Calculated properties

When Si18S35 [P1] is calculated with r²SCAN+rVV10, the mass per unit volume is 2.34 g/cm^3, the E_hull (compound itself excluded from the hull) is 47 meV/atom and the cohesive energy is 4.37 eV atom⁻¹. We ran r2SCAN on ThCu2Zn2 [I4/mmm, tetragonal] and found that its mass per unit volume is 9.34 g/cm^3, its E_hull (compound itself excluded from the hull) is 63 meV/atom, its cohesive energy is 3.55 eV atom⁻¹ and its total density of states (TDOS) at EF is 0.58 per eV per atom. We ran r2SCAN on Hf2CoPt5 [Amm2, orthorhombic] and found that its mass per unit volume is 18.42 g/cm^3, its E_hull (compound itself excluded from the hull) is 31 meV/atom, its cohesive energy is 6.73 eV atom⁻¹ and its total density of states (TDOS) at EF is 0.34 per eV per atom. When Mn3Si2O(PO4)6 [R-3c, rhombohedral] is calculated with r²SCAN+U, the mass per unit volume is 2.93 g/cm^3 and the E_hull (compound itself excluded from the hull) is 24 meV/atom. We ran r2SCAN on Ca2AgSi3 [Fmmm] and found that its mass per unit volume is 3.51 g/cm^3, its cohesive energy is 4.02 eV atom⁻¹ and its total density of states (TDOS) at EF is 0.126 per eV per atom. When Cs20RhAs3S16F8 [Amm2, orthorhombic] is calculated with HSEsol, the mass per unit volume is 3.59 g/cm^3 and the E_hull (compound itself excluded from the hull) is 86 meV/atom. We ran r2SCAN on Nb5MoC6 [Cmcm] and found that its mass per unit volume is 7.93 g/cm^3, its E_hull (compound itself excluded from the hull) is 38 meV/atom, its cohesive energy is 7.48 eV atom⁻¹ and its total density of states (TDOS) at EF is 0.22 per eV per atom. We ran r2SCAN on KNi4Ge3 [P4/mmm, tetragonal] and found that its mass per unit volume is 5.90 g/cm^3, its E_hull (compound itself excluded from the hull) is 132 meV/atom, its cohesive energy is 4.02 eV atom⁻¹ and its total density of states (TDOS) at EF is 0.38 per eV per atom. When Ba2CaAs4 [Fdd2, orthorhombic] is calculated with r²SCAN+rVV10, the mass per unit volume is 4.80 g/cm^3, the E_hull (compound itself excluded from the hull) is 38 meV/atom and the cohesive energy is 3.85 eV atom⁻¹. When Cu19Sn20I [P3m1, trigonal] is calculated with r²SCAN+rVV10, the mass per unit volume is 7.98 g/cm^3, the E_hull (compound itself excluded from the hull) is 20 meV/atom, the cohesive energy is 3.75 eV atom⁻¹ and the total density of states (TDOS) at EF is 0.31 per eV per atom. We ran r²SCAN+rVV10 on NaTa4Ni20Cu4Te4 [I4/mmm, tetragonal] and found that its mass per unit volume is 9.67 g/cm^3, its E_hull (compound itself excluded from the hull) is 15 meV/atom, its cohesive energy is 5.07 eV atom⁻¹ and its total density of states (TDOS) at EF is 0.25 per eV per atom. We ran r2SCAN on BaIr2Si2 [I4/mmm, tetragonal] and found that its mass per unit volume is 9.36 g/cm^3, its cohesive energy is 6.03 eV atom⁻¹ and its total density of states (TDOS) at EF is 0.204 per eV per atom.